Calculated properties

Q: What does rev-vdW-DF2 give for CH3 adsorbed on Si-terminated IrSi(011) (axes b < a < c) precovered with 4.4 PF3 per nm² (1.57 nm² cell)?
A: The shortest bond from adsorbate C to surface Si is 1.89 Å and the longest C-H bond length within the adsorbate is 1.10 Å.

Q: What does rev-vdW-DF2 give for HCO on the mixed silicon/titanium-terminated Ti5Si3 (0001) surface (remark: the program warned about an electronic state)?
A: The shortest bond from adsorbate C to surface Si is 1.95 Å, the shortest bond from adsorbate C to surface Ti is 2.20 Å, the shortest bond from adsorbate O to surface Ti is 2.02 Å, the C-H bond length within the adsorbate is 1.10 Å and the C-O bond length within the adsorbate is 1.42 Å.